When Sn$_{8}$InBa$_{3}$ (P3m1) is calculated with DFT (r2SCAN), the number of electrons in occupied 5p states per Ba atom is 6.0, the occupied Ba 5p band center relative to the Fermi level is -14.32 eV, the number of electrons in occupied 5s states per In atom is 1.7, the occupied In 5s band center relative to the Fermi level is -4.46 eV, the number of electrons in occupied 5p states per In atom is 1.6 and the occupied In 5p band center relative to the Fermi level is -2.84 eV. When ZnCuAg$_{2}$F$_{6}$ (P2$_{1}$/c) is calculated with r2SCAN+U, the zz component of the Ag electric-field-gradient tensor in its principal axis system is -2.86 ×10²¹ V/m², the electric field gradient asymmetry η at the silver nucleus is 0.77, the zz component of the Cu electric-field-gradient tensor in its principal axis system is -25.1 ×10²¹ V/m², the electric field gradient asymmetry η at the copper nucleus is 0.03, the magnitude of the Cu quadrupole coupling constant is 133 MHz and the highest-frequency Cu NQR line is 66.7 MHz.